{"formula": "monoclinic HfO2", "case": "(Mg_Hf + Ti_Hf) complex, charge state -1, total spin 1/2, approximate point group C1", "xc": "DD-PBE0 on HSE06 geometries", "remark": "this charge is never the stable one", "net spin on all the Hf atoms [electrons]": -0.03, "net spin on all the Mg atoms [electrons]": 0.00, "net spin on all the O atoms [electrons]": 1.03, "net spin on all the Ti atoms [electrons]": 0.00}